Simulation summary

Task: estimate the PBEsol result for rock-salt HfC (Fm-3m).
Answer: length of lattice vector a 4.617 Å, ρ 12.86 g cm⁻³, mean distance to the closest neighbouring atom 2.308 Å and shortest interatomic distance d_min 2.308 Å
Experimentally, it has a = 4.638 Å (fcc) and a density of 12.7 g/cm³ (ceramic, 298 K).

Task: estimate the PBEsol result for Nb substituting for Ti in GeTiO4 (Cmmm) (1 in 4).
Answer: calculated largest Eg near the Fermi energy 1.149 eV and calculated gap between the highest occupied and lowest unoccupied levels 0.000 eV

Task: estimate the HSE06@PBE result for a (010) slab of tin monosulfide (SnS) (Pnma, orthorhombic) (6.0 Å film).
Answer: calculated band gap 1.13 eV
Measurements on bulk SnS (Pnma) find a band gap of 1.08 eV (300 K, optical absorption).

Q: What does r2SCAN give for a (11-20) slab of Na2PdC2 (P-3m1, trigonal) (6.7 Å film)?
A: The VBM depth below vacuum is 3.97 eV.

Task: estimate the r2SCAN result for a neutral O vacancy (site 4 of 6) in Ga4SnSiO10 (Amm2) (48-atom cell, from the pure elements).
Answer: defect formation enthalpy ΔHf 4.96 eV

Q: What does PBEsol+D3(BJ) give for Ga6As2PSb3 (P31m, trigonal)?
A: The calculated band gap is 0.00 eV.

Task: estimate the LDA result for hexagonal Laves phase zirconium dialuminide.
Answer: density of electronic states g(E) within roughly 0.4 eV on either side of the Fermi level 0.378 states/eV per atom

Task: estimate the r2SCAN result for a (11-20) slab of Hf2TiCN2 (P3m1, trigonal) (4.7 Å film).
Answer: mean distance to the closest neighbouring atom 2.114 Å, slab thickness d between the centres of the outermost atoms 3.169 Å and shortest interatomic distance d_min 2.065 Å

Task: estimate the PBEsol result for the (110) surface of zinc-blende InSb (F-43m) (13.8 Å film).
Answer: electron affinity χ 4.00 eV
As measured, it has an electron affinity of 4.59 eV (single crystal, (110) face, photoelectric threshold minus gap).

Task: estimate the PBEsol result for a (110) slab of rock-salt lutetium monosulfide (Fm-3m, cubic) (9.4 Å film).
Answer: vacuum work function 3.24 eV

Task: estimate the PBEsol result for a (110) slab of TiCo (Pm-3m, cubic) (16.6 Å film).
Answer: vacuum work function 4.17 eV

Q: What does r2SCAN give for Sr3CaZn2N4 (Amm2, orthorhombic)?
A: The electron effective mass is 0.38 m_e.

Task: estimate the LDA result for FeCo2Zn (P4/mmm, tetragonal).
Answer: density of electronic states g(E) within roughly 0.2 eV on either side of the Fermi level 0.853 states/eV per atom, avg. Fermi velocity vF 2.677 10⁵ m/s, spin polarisation in the vicinity of the Fermi level -53.41 % and maximum local spin moment 2.790 Bohr magnetons

Task: estimate the PBEsol result for Hf9Si9C16P2 (Cm, monoclinic) (close pair) (remark: doubtful).
Answer: pair interaction energy (negative = attractive) 2.549 eV

Q: What does PET-OMAD-S (machine-learned potential) give for Pb2TeSe (Cm)?
A: The volume is 31.3 Å3/atom.

Q: What does GW (G0W0 from PBE) give for ferroelectric sodium nitrite?
A: The calculated band gap is 6.58 eV.
Measurements on it find an optical gap of 3.14 eV (293 K).